Within r2SCAN meta-GGA, CaCo2P2 (space group I4/mmm) is found to have a magnetization M of 0.28 μB/atom.
Ba13B66 (space group Amm2) was studied in r2SCAN+rVV10, where its magnetization M equals 0.00 μB/atom.
MgCdGe2AsP3 (space group P1, No. 1) was studied in r2SCAN+rVV10, where its magnetization M equals 0.00 μB/atom.
Li2In3GaAs2Te2Se2 (space group P-4m2, No. 115) was studied in r2SCAN+rVV10, where its magnetization M equals 0.00 μB/atom.
NiCu3 (space group Cmmm, No. 65) was studied in r2SCAN meta-GGA (remark: the magnetic order is undecided), where its magnetization M equals 0.08 μB/atom.
MoO2 (space group Pbcn, No. 60) was studied in r2SCAN+U, where its magnetization M equals 0.67 μB/atom.
Within r2SCAN+D4, TiTe3 (space group P2_1/m, No. 11) is found to have a magnetization M of 0.00 μB/atom.
Within HSE06 hybrid DFT, R-Nb2O5 (space group C2/m, No. 12) is found to have a magnetization M of 0.00 μB/atom.
ScBe4C2N (space group R3m, No. 160) was studied in r2SCAN meta-GGA, where its magnetization M equals 0.00 μB/atom.
Within r2SCAN meta-GGA, CaNiPt4 (space group Cmmm) is found to have a magnetization M of 0.00 μB/atom.
Within r2SCAN meta-GGA, NaVN2 (space group R32, No. 155) is found to have a magnetization M of 0.00 μB/atom.
Sc23RhTe12S24 (space group Pmm2) was studied in HSEsol, where its magnetization M equals 0.00 μB/atom.
NaCu31O48 (space group R3, No. 146) was studied in r2SCAN+U, where its magnetization M equals 0.00 μB/atom.
Cs2Ba4Sc20Hf2Ge6N17 (space group I4/mmm) was studied in DFT (PBEsol), where its magnetization M equals 0.00 μB/atom.
Li3Zn4AsS8 (space group P-4, No. 81) was studied in r2SCAN meta-GGA, where its magnetization M equals 0.00 μB/atom.
Within r2SCAN meta-GGA, NiSn2 (space group Cmce, No. 64) is found to have a magnetization M of 0.00 μB/atom.